Calculations on Nb5VN6 (P-6) with SCAN yield an enthalpy of formation of -1.31 eV atom⁻¹.

Calculations on ordered Al0.75Ga0.25Te0.75Se0.25 (#71) with optB86b-vdW (remark: doubtful: it includes the strain energy of another functional's geometry) yield an enthalpy of formation of -0.30 eV atom⁻¹.

With PBE, we obtain for kalininite (zinc thiochromite) an enthalpy of formation of -0.77 eV atom⁻¹.

Calculations on Ba4SO3 (#221) with MACE-MPA-0 (machine-learned potential) yield an enthalpy of formation of -2.31 eV atom⁻¹.

Calculations on Cs2SnI3Cl3 (#42) with PBE yield an enthalpy of formation of -1.29 eV atom⁻¹.

Calculations on an ultrathin sheet of TiSnSe4 (#10) (1 monolayer) with vdW-DF2 (remark: doubtful: it includes the strain energy of another functional's geometry) yield an enthalpy of formation of -0.58 eV atom⁻¹.

Calculations on high quartz (silica) with r2SCAN (remark: doubtful: it includes the strain energy of another functional's geometry) yield an enthalpy of formation of -3.04 eV atom⁻¹. Experimentally, SiO2 (α) has a formation enthalpy of -910.7 kJ/mol, or -3.146 eV/atom (single crystal, 298.15 K, calorimetry).

With PBEsol, we obtain for Ba3ZrSn2O9 (#164) an enthalpy of formation of -2.68 eV atom⁻¹.

Calculations on Hf3TiO8 (C222) with PBEsol yield an enthalpy of formation of -3.51 eV atom⁻¹.

Calculations on Cd2Zn2SnGeO8 (Pmm2) with LDA yield an enthalpy of formation of -1.71 eV atom⁻¹.

Calculations on an ultrathin sheet of FeCoP2S6 (#5) (1 monolayer) with rev-vdW-DF2 yield an enthalpy of formation of -0.27 eV atom⁻¹.

Calculations on gallium nitride (GaN) with PET-MAD-S 1.6+D3(BJ) (machine-learned potential) yield an enthalpy of formation of -0.72 eV atom⁻¹. As measured, GaN (P63mc) has a formation enthalpy of -160 kJ/mol, or -0.85 eV/atom.